Within HSE, Ga on Si's site next to Sn on Si's site in diamond cubic Si (Fd-3m) (net spin 1 μB at charge 0 and 0 μB at charge -1) (remark: the pair isn't bound at some charges; from an extrapolated curve; such barriers missed their lab check, and real ones can be far lower) is found to have an electron capture barrier E<sub>b</sub> (classical, CCD, initial charge state q = 0) of 0.81 eV, a Marcus barrier height for electron trapping at the defect with charge 0 of 1.21 eV, a hole capture barrier E<sub>b</sub> (classical, CCD, initial charge state q = -1) of 0.03 eV and a ΔE<sub>b</sub> for h⁺ capture (Marcus), initial charge state -1 of 0.01 eV.